the gas-phase ion-pair formation e⁻ + GaMe3(C2H4) → GaMe3⁻ + C2H4⁺ + e⁻ was studied in ωB97M-V//ωB97X-D3(BJ) (remark: not checked against measurements), where its thermochemical threshold Eth(0 K) equals 10.65 eV.
Within CCSD(T)//ωB97X-D3(BJ), the gas-phase dissociative ionization e⁻ + AsOCl3 → AsOCl2 + Cl⁺ + 2 e⁻ (remark: not checked against measurements) is found to have a thermochemical threshold Eth(0 K) of 15.85 eV.
Within PBE0-D3(BJ)//ωB97X-D3(BJ), the gas-phase dissociative ionization e⁻ + InH(OH) → InH + OH⁺ + 2 e⁻ (remark: not checked against measurements) is found to have a thermochemical threshold Eth(0 K) of 15.35 eV.
Within PBE0-D3(BJ)//ωB97X-D3(BJ), the gas-phase reaction e + TaS → S⁺ + Ta + 2e (remark: not checked against measurements; includes a large, rough spin-orbit shift; a ground state's spin is unsure; an atom's spin-orbit lowering may be too small) is found to have a thermochemical threshold Eth(0 K) of 15.84 eV.
Within r²SCAN-D4//ωB97X-D3(BJ), the gas-phase dissociative ionization e⁻ + WCl5 → WCl4⁺ + Cl + 2 e⁻ (remark: not checked against measurements) is found to have a thermochemical threshold Eth(0 K) of 10.88 eV.
Within r²SCAN-D4//ωB97X-D3(BJ), the dissociative attachment process e + ZnF(NH2) → F + Zn(NH2)⁻ in the gas phase (remark: not checked against measurements) is found to have a thermochemical threshold Eth(0 K) of 4.22 eV.
the gas-phase ion-pair formation e⁻ + Hthd → (CH3)2CC(OH)CHC(O)C(CH3)3⁺ (rearranged) + CH3⁻ + e⁻ (parent molecule: 2,2,6,6-tetramethyl-3,5-heptanedione (enol)) was studied in ωB97M-V//ωB97X-D3(BJ) (remark: not checked against measurements), where its thermochemical threshold Eth(0 K) equals 8.75 eV.
the gas-phase dissociative ionization e⁻ + W(CO)5(CNMe) → W(CO)5⁺ + CNMe + 2 e⁻ (CNMe: methyl isocyanide) was studied in r²SCAN-D4//ωB97X-D3(BJ) (remark: not checked against measurements), where its thermochemical threshold Eth(0 K) equals 10.79 eV.
Within CCSD(T)//ωB97X-D3(BJ), the gas-phase dissociative electron attachment e⁻ + MgH(OiPr) → Mg(OiPr)⁻ + H (remark: not checked against measurements) is found to have a thermochemical threshold Eth(0 K) of 1.70 eV.
the gas-phase dissociative ionization e⁻ + InMe2(CH2Ph) → InMe(CH2Ph)⁺ + CH3 + 2 e⁻ was studied in r²SCAN-D4//ωB97X-D3(BJ) (remark: not checked against measurements), where its thermochemical threshold Eth(0 K) equals 8.19 eV.
Within ωB97M-V//ωB97X-D3(BJ), the gas-phase ion-pair formation e⁻ + Si(NEtMe)(OMe)3 → Si(OMe)3⁻ + NEtMe⁺ (rearranged) + e⁻ (remark: not checked against measurements) is found to have a thermochemical threshold Eth(0 K) of 8.10 eV.
Within B2GP-PLYP-D3(BJ)//ωB97X-D3(BJ), the gas-phase dissociative electron attachment e⁻ + SnFI → SnF + I⁻ (remark: not checked against measurements) is found to have a thermochemical threshold Eth(0 K) of -0.06 eV.
the gas-phase dissociative electron attachment e⁻ + Si(NMe2) → Si⁻ + NMe2 was studied in ωB97M-V//ωB97X-D3(BJ) (remark: not checked against measurements), where its thermochemical threshold Eth(0 K) equals 2.66 eV.
the gas-phase dissociative electron attachment e⁻ + Hf(OtBu)3 → Hf(OtBu)2⁻ + OtBu was studied in B2GP-PLYP-D3(BJ)//ωB97X-D3(BJ) (remark: not checked against measurements), where its thermochemical threshold Eth(0 K) equals 4.93 eV.
Within B2GP-PLYP-D3(BJ)//ωB97X-D3(BJ), the gas-phase dissociative ionization e⁻ + HfCp(OH)2 → Hf(OH)2 + Cp⁺ + 2 e⁻ (remark: not checked against measurements) is found to have a thermochemical threshold Eth(0 K) of 12.51 eV.
Within ωB97M-V//ωB97X-D3(BJ), the gas-phase ion-pair formation e⁻ + ZnMe(NiPr2) → Zn(NiPr2)⁺ + CH3⁻ + e⁻ (remark: not checked against measurements; a ground state's spin is unsure) is found to have a thermochemical threshold Eth(0 K) of 10.23 eV.
Within PBE0-D3(BJ)//ωB97X-D3(BJ), the dissociative attachment process e + FeBr2(CO)4 → Br + FeBr(CO)4⁻ in the gas phase (remark: not checked against measurements; the double hybrid and the other functionals disagree) is found to have a thermochemical threshold Eth(0 K) of -0.53 eV.
the gas-phase dissociative electron attachment e⁻ + C2F5CH2OH → CF3CF2CH2⁻ (much stretched) + OH (parent molecule: 2,2,3,3,3-pentafluoro-1-propanol) was studied in B2GP-PLYP-D3(BJ)//ωB97X-D3(BJ) (remark: not checked against measurements), where its thermochemical threshold Eth(0 K) equals 2.15 eV.
Within PBE0-D3(BJ)//ωB97X-D3(BJ), the gas-phase ion-pair formation e⁻ + Ru(CO)2(CNMe) → Ru(CO)2⁺ + CNMe⁻ (as loosely held pieces) + e⁻ (CNMe: methyl isocyanide) (remark: not checked against measurements) is found to have a thermochemical threshold Eth(0 K) of 9.72 eV.
the gas-phase dissociative electron attachment e⁻ + AuMe(N2) → AuMe⁻ + N2 was studied in CCSD(T)//ωB97X-D3(BJ) (remark: not checked against measurements), where its thermochemical threshold Eth(0 K) equals -0.04 eV.
Within ωB97M-V//ωB97X-D3(BJ), the gas-phase ion-pair formation e⁻ + Zr(iPr)Cl3 → Zr(iPr)Cl2⁺ + Cl⁻ + e⁻ (remark: not checked against measurements) is found to have a thermochemical threshold Eth(0 K) of 8.01 eV.
the gas-phase dissociative ionization e⁻ + InCl(OH) → InCl + OH⁺ + 2 e⁻ was studied in CCSD(T)//ωB97X-D3(BJ) (remark: not checked against measurements), where its thermochemical threshold Eth(0 K) equals 14.51 eV.
dissociative electron ionisation of an isolated H3PO4 molecule giving neutral HOPO2OH, H⁺ and 2 outgoing electrons (parent molecule: phosphoric acid) was studied in ωB97M-V//ωB97X-D3(BJ) (remark: not checked against measurements), where its thermochemical threshold Eth(0 K) equals 18.29 eV.
Within r²SCAN-D4//ωB97X-D3(BJ), dissociative electron ionisation of an isolated MoCl2(CO)3 molecule giving neutral MoCl(CO)3, Cl⁺ and 2 outgoing electrons (remark: not checked against measurements; a ground state's spin is unsure) is found to have a thermochemical threshold Eth(0 K) of 16.14 eV.